DFT results

According to WC, MoNbN2 (P-3m1) (remark: doubtful: it includes the strain energy of another functional's geometry) has a formation enthalpy of -1.09 eV/atom.
According to revTPSS, Ni2PtHfSi4 (Pm) (remark: doubtful: it includes the strain energy of another functional's geometry) has a formation enthalpy of -0.55 eV/atom.
At the PBEsol+D3 level, AlTlMg2 (F-43m) (remark: doubtful: it includes the strain energy of another functional's geometry) shows a formation enthalpy of 0.06 eV/atom.
According to PW91, PbGe2Se3 (P-3m1) (remark: doubtful: it includes the strain energy of another functional's geometry) has a formation enthalpy of -0.32 eV/atom.
According to MACE-MPA-0 (machine-learned potential), Mg3PAs (Cmme) has a formation enthalpy of -0.48 eV/atom.
At the DFT-LDA level, Pb2TiHfO6 (P4/mmm) shows a formation enthalpy of -2.91 eV/atom.
At the DFT-LDA level, RuCo2Si6 (Immm) shows a formation enthalpy of -0.49 eV/atom.
At the MACE-MPA-0 (machine-learned potential) level, AuAsP2O7 (C2) shows a formation enthalpy of -1.61 eV/atom.
According to GGA-PBEsol, PdCo (Pm-3m) has a formation enthalpy of 0.21 eV/atom.
According to GGA-PBEsol, ordered Hf0.5Zr0.5SiO4 (C222) has a formation enthalpy of -2.96 eV/atom.
According to r²SCAN, AlTi4C2As (P-6m2) has a formation enthalpy of -0.92 eV/atom.
According to GGA-PBE, W2PbBaO8 (I-4) (remark: doubtful: it includes the strain energy of another functional's geometry) has a formation enthalpy of -2.28 eV/atom.